First-principles data

HSE06 on r²SCAN geometries run on amorphous In-Ga-O with In:Ga = 1:1, O atom (bonded to 2 In and 1 Ga at 1.86 to 2.19 Å), defect-free, melt-quenched sample 5 (remark: such values missed their lab check; a learned potential made the glass; the sign means little, as η is near 1) finished: C_Q(¹⁷O) = -4.32 MHz
r2SCAN run on amorphous In-Ga-Zn-O (In:Ga:Zn = 2:3:1), O atom (bonded to 2 Ga at 1.80 to 1.81 Å), defect-free, melt-quenched sample 5 (remark: such values missed their lab check; a learned potential made the glass) finished: C_Q(¹⁷O) = -4.80 MHz, asymmetry parameter η of the electric field gradient tensor = 0.65
HSE06 on r²SCAN geometries run on amorphous Ga-Zn oxide (Ga:Zn = 5:1), O atom (bonded to 2 Ga and 1 Zn; 2.69 Å from the defect) at interstitial H (charge +1; as a hydroxyl; nearest metals Ga at 2.4 Å, Ga at 2.5 Å, Ga at 2.9 Å, Ga at 3.0 Å and Ga at 3.0 Å) (remark: such values missed their lab check; a learned potential made the glass) finished: C_Q(¹⁷O) = 5.63 MHz
r2SCAN run on amorphous In-Zn-O with In:Zn = 1:2, O atom (bonded to 2 In and 2 Zn; 3.12 Å from the defect) at an O vacancy holding one H (charge +1; as H on metal; the missing O was bonded to 3 Zn; nearest metals Zn at 1.7 Å, Zn at 1.8 Å, Zn at 2.7 Å, Zn at 2.9 Å and Zn at 3.2 Å) (remark: such values missed their lab check; a learned potential made the glass) finished: C_Q(¹⁷O) = -1.78 MHz, asymmetry parameter η of the electric field gradient tensor = 0.59
r2SCAN run on amorphous Ga-Zn oxide (Ga:Zn = 2:1), O atom (bonded to 1 Ga and 2 Zn; 2.79 Å from the defect) at interstitial H (charge -1; as a hydroxyl; nearest metals Zn at 2.3 Å, Ga at 2.5 Å, Ga at 3.1 Å, Zn at 3.4 Å and Ga at 3.4 Å) (remark: such values missed their lab check; a learned potential made the glass; metals trap two of the electrons) finished: C_Q(¹⁷O) = 5.97 MHz, asymmetry parameter η of the electric field gradient tensor = 0.65
r2SCAN run on amorphous In-Ga-O with In:Ga = 3:1, O atom (bonded to 2 In and 1 Ga at 1.82 to 2.25 Å), defect-free, melt-quenched sample 7 (remark: such values missed their lab check; a learned potential made the glass) finished: C_Q(¹⁷O) = 5.06 MHz, asymmetry parameter η of the electric field gradient tensor = 0.72
r2SCAN run on amorphous In-Ga-O with In:Ga = 1:2, O atom (bonded to 3 Ga; 2.10 Å from the defect) at an O vacancy (charge 0; the missing O was bonded to 1 In and 2 Ga; nearest metals Ga at 1.6 Å, In at 1.7 Å, Ga at 1.9 Å, Ga at 3.0 Å and Ga at 3.4 Å) (remark: such values missed their lab check; a learned potential made the glass) finished: C_Q(¹⁷O) = 4.78 MHz, asymmetry parameter η of the electric field gradient tensor = 0.40
LAK on r²SCAN geometries run on amorphous In-Ga oxide (In:Ga = 2:1), O atom (bonded to 1 In and 2 Ga; 2.50 Å from the defect) at an O vacancy with one H 4.1 Å away (charge -1; as H on metal; the missing O was bonded to 1 In and 2 Ga; the metals nearest to the vacant site are In at 1.6 Å, In at 1.6 Å, In at 2.9 Å, In at 3.2 Å and Ga at 3.5 Å) (remark: such values missed their lab check; a learned potential made the glass; metals trap two of the electrons, and in HSE06 such forms are almost never as stable as charge +1) finished: C_Q(¹⁷O) = 5.61 MHz